hafnium zirconium vanadium telluride HfZrVTe₆ (P3m1, trigonal), +4.5% uniaxial deformation along [11̄00], cell otherwise fixed by PBE+D3(BJ) → net spin moment 0.1 Bohr magnetons per atom
MnZn3 (Pm-3m) by LDA (remark: not the ground state) → net spin moment 0.5 Bohr magnetons per atom
ordered Ta₀.₅Nb₀.₅Co₂ (P6̄m2, hexagonal) by PBEsol (remark: doubtful) → net spin moment 0.1 Bohr magnetons per atom
manganese titanium oxide MnTi₂O₄ (Fd3̄m, cubic) by PBEsol → net spin moment 0.5 Bohr magnetons per atom